Cs₂TiCu₂Po₄ (C222)
functional: r2SCAN+rVV10
energy of formation: -0.6 eV/atom

YVN₂ (P6₃/mmc)
functional: r²SCAN
energy of formation: -1.4 eV/atom

K2RhCl6 (Fm-3m)
functional: r2SCAN+rVV10
energy of formation: -1.5 eV/atom

Sr₁₂Mn₆O₂₃ (P-1)
functional: r2SCAN+U
energy of formation: -2.7 eV/atom

C11H16ClN3O6S2 (P-1)
functional: r2SCAN+rVV10
energy of formation: -0.3 eV/atom

IrPdZnIn (F-43m)
functional: r²SCAN
energy of formation: -0.4 eV/atom

Co₇B₃ (P6₃mc)
functional: r²SCAN
energy of formation: -0.1 eV/atom

HfRuIrIn (F-43m)
functional: r²SCAN
energy of formation: -0.7 eV/atom

RbCeBeSe₃ (P2₁/m)
functional: r2SCAN+rVV10
energy of formation: -1.6 eV/atom

Sc₆C₃As (P2₁/m)
functional: r²SCAN
energy of formation: -0.8 eV/atom

C22H18Cu4I4N4S2 (P-1)
functional: r2SCAN+rVV10
energy of formation: 0.0 eV/atom

KCePuS₄ (Imma)
functional: r2SCAN+rVV10
energy of formation: -1.9 eV/atom

Zn2AlSb(OH)12 (P-3)
functional: r2SCAN+rVV10
energy of formation: -1.4 eV/atom

K₄Na₂Si₆O₁₅ (C2/c)
functional: r²SCAN
energy of formation: -2.7 eV/atom

AuScSnTe3 (P21/m)
functional: r2SCAN+rVV10
energy of formation: -0.6 eV/atom

GdY₂SbO₇ (Cmcm)
functional: r²SCAN
energy of formation: -3.2 eV/atom

K₃MoCl₆ (P2₁/c)
functional: r2SCAN+U+rVV10
energy of formation: -1.9 eV/atom

ScPt2Si2 (P4/nmm)
functional: r²SCAN
energy of formation: -1.0 eV/atom

Sb₂SeBr (R-3m)
functional: r2SCAN+rVV10
energy of formation: -0.3 eV/atom

KOsP (P4/nmm)
functional: r2SCAN+rVV10
energy of formation: -0.4 eV/atom

VO (Pmmn)
functional: r2SCAN+U
energy of formation: -2.1 eV/atom
experiment: VO (face-centred cubic, Fm-3m): formation enthalpy = -431.8 kJ/mol (298 K)

Sc₄TiAl₃ (P4/mmm)
functional: r²SCAN
energy of formation: -0.4 eV/atom

LaMnNi₃Al (P-6m2)
functional: r²SCAN
energy of formation: -0.4 eV/atom

CoO(SO₄) (C2/c)
functional: r2SCAN+U
energy of formation: -1.1 eV/atom